Simulation summary

an O dangling bond (backed by one Si) with Cl in place of the O near the interface of SiO2 on the polar faces of 4H-SiC, 3.3 Å into the amorphous SiO2 from interface 1, the Si face, (0001), of 4H-SiC against SiO2 / r2SCAN (remark: one site in one model; shallow levels aren't counted) / thermodynamically stable charge state over the entire 4H-SiC band gap: 0.00 e